When orthorhombic NiSn2Sr [Cmcm] is calculated with r2SCAN meta-GGA, the photon-energy span of the hyperbolic band is 0.00 eV, the C* value in CIELAB colour space is 3, the CIELAB lightness is 70.7, the red–green coordinate a* is 3, the b* value is -1 and the minimum plasma energy over polarizations is 3.84 eV.
When trigonal K2O3S [P-3m1] is calculated with perturbation theory (r²SCAN), the electronic dielectric constant supplied to AMSET is 2.4.
When hexagonal Co2In9Sr(10-10) [P6/mmm] (no spin) is calculated with r2SCAN meta-GGA, the work function is 3.40 eV.
When Sr2ZnGe2OS6 [P-421m] is calculated with HSE06, with r²SCAN's spin-orbit correction, the calculated photodiode Eg is 3.61 eV.
When rhombohedral O13Ti8 [R-3] (temperature: 300, bands: hse06, doping: 19) is calculated with Boltzmann transport at a constant relaxation time (r²SCAN's bands fitted to HSE06's, with spin-orbit coupling), the thermopower at n = 10¹⁹ cm⁻³ and T = 300 K within the constant scattering time approximation is -406 uV/K, the conductivity mass of electrons (n = 10¹⁹ cm⁻³, T = 300 K) is 0.73 m_0, the Nv*K* for 10¹⁹ electrons/cm³ at room temperature is 5.8, the n-type PF_max (300 K, τ = 10 fs) is 21.5 μW/(cm K²), the n-type PF_max (best axis, 300 K, τ = 10 fs) is 23.6 μW/(cm K²) and the thermoelectric power factor (PF) anisotropy ratio, best/worst axis, with electron doping optimized for the best axis (T = 300 K) is 1.2.
We ran r2SCAN meta-GGA on HfTa3C4 [R-3m] and found that its degree of current spin polarization (negative when minority-spin dominated) is 0.00 %, its smallest principal plasma frequency is 5.65 eV, its ωp (maximum over directions) is 6.23 eV, its resistivity scaling figure of merit ρ0 × λ is 10.7 10⁻¹⁶ Ω m², its minimum ρλ over the transport axes is 10.2 10⁻¹⁶ Ω m² and its product of bulk resistivity and mean free path along the least favourable axis is 11.9 10⁻¹⁶ Ω m².
When cubic BiIn [Fm-3m] is calculated with r²SCAN+rVV10, the shear modulus of elasticity is 11 GPa and the Young's modulus (Y) is 30 GPa.
When tetragonal Ba4Bi2O [I4mm] is calculated with AMSET without the carriers' screening of phonons (r²SCAN's bands fitted to HSE06's, with spin-orbit coupling), the p-type carrier mobility at 600 K computed with AMSET is 47 cm²/(V s), the maximum p-type power factor at 600 K from AMSET is 4.2 μW/(cm K²), the Seebeck coefficient calculated with AMSET at 600 K and a hole concentration of 10¹⁹ cm⁻³ is 235 uV/K, the p-type zT_max at 600 K for an assumed κ_lat is 0.22, the hole drift mobility along the second-best axis at T = 600 K from AMSET is 68 cm²/(V s) and the inverse hole lifetime due to polar phonons in the impurity-free crystal at 600 K is 165.0 per ps.
We ran r²SCAN+rVV10 on Sr3Ga2As4 [C2/c] and found that its atomic volume is 26.7 A^3/atom.
When tetragonal Ca2MgSr [P4mm] is calculated with phonons alone in r²SCAN, at 300 K, the electronic mean free path ℓ at room temperature from r²SCAN, with any spin–orbit coupling correction included is 11.5 nm and the ρph(300 K) from r2SCAN with any SOC correction is 15.50 μΩ-cm.
We ran r²SCAN+rVV10 on hexagonal Bi3CuNd5(10-12) [P63/mcm] and found that its work function is 3.31 eV.
When hexagonal Hf2NZr(10-13) [P63/mmc] is calculated with r2SCAN meta-GGA, the work function is 3.98 eV.
We ran r²SCAN, harmonic on orthorhombic HfPd5 [Cmmm] and found that its lowest zone-center optical phonon frequency from r2SCAN (imaginary modes shown as negative) is 109 1/cm, its frequency of the top phonon branch at Γ at the r2SCAN level, ignoring LO-TO splitting is 201 1/cm, its min. cell-doubling phonon freq. (r2SCAN, imaginary as negative) is 65 1/cm, its largest-magnitude imaginary frequency in the r2SCAN phonon spectrum (shown as negative, 0 if none) is 0 1/cm, its maximum phonon frequency (r2SCAN) is 212 1/cm and its average phonon frequency (r2SCAN) is 136 1/cm.
When tetragonal O4SiZr [I41/amd] is calculated with r²SCAN+rVV10, the density is 4.66 g/cm^3, the energy relative to the most stable decomposition products is -51 meV per atom and the cohesive energy of the solid is 7.18 eV per atom. As measured, it has a density of 4.56 g/cm³ (zircon).
We ran isotropic Eliashberg theory in r²SCAN on tetragonal BCaRu [P4/nmm] and found that its isotropic Eliashberg Tc is 0.2 K.
We ran r2SCAN meta-GGA on defect chalcopyrite Ga2HgTe4(101) and found that its surface energy γ is 0.31 J/m^2.
When Zr2Ni3 [Fdd2] is calculated with r2SCAN meta-GGA, the ρph(300 K) along the best-conducting direction (r2SCAN, SOC-corrected where applicable) is 81.47 μΩ-cm.
We ran HSE06 hybrid DFT on rhombohedral In3O6Sc [R3] and found that its calculated electronic band gap is 3.75 eV.
When trigonal As2BaLaPd2 [P-3m1] is calculated with r2SCAN meta-GGA, the atomic volume is 24.3 A^3/atom.
We ran r2SCAN meta-GGA on monoclinic Cu2In2S6Si [Cc] and found that its atomic volume is 20.8 A^3/atom.
When rhombohedral C3Hf4N [R-3m] is calculated with r2SCAN meta-GGA, the photon-energy span of the hyperbolic band is 0.00 eV, the C* value in CIELAB colour space is 8, the CIELAB lightness is 62, the red–green coordinate a* is -4, the b* value is -7 and the minimum plasma energy over polarizations is 3.71 eV.
When PbTaF7 [P21/m] is calculated with PBE0, of the electrons alone, at long wavelengths, the linear birefringence is 0.033 and the refr. index is 1.630.
We ran r²SCAN+rVV10 on β-Co and found that its formation energy is 0.00 eV per atom. In experiments on it, the formation enthalpy is 0.11 kcal/mol (face-centered cubic, 298 K, relative to hexagonal Co).
We ran r2SCAN meta-GGA on cubic MgS8V4 [F-43m] and found that its formation energy is -1.21 eV per atom.